Q: What does r²SCAN give for a neutral Co vacancy (VCo) in NiCoY₂O₆ in R3̄, #148 (supercell of 40 atoms)?
A: The mean outward relaxation of the nearest neighbours around the defect is 0.181 angstrom and the largest displacement of a host atom is 0.679 angstrom.

Q: What does r2SCAN+D3(BJ)-ATM give for the neutral Ca self-interstitial (Caᵢ) in CuMgCa in Pbcm, #57 (supercell of 24 atoms)?
A: The density of states within about 0.4 eV of the Fermi energy is 0.492 states/eV per atom.